When interstitial H next to interstitial N in monoclinic HfO2 (spin magnetic moments of 1 and 0 μB in charge states +3 and +2, respectively, metastable in charge state +2) is calculated with DD-r2SCAN (remark: the pair isn't bound at some charges; other motions may carry the capture; such barriers missed their lab check, and real ones can be far lower), the Marcus capture barrier (electron capture at charge +3) is 0.63 eV.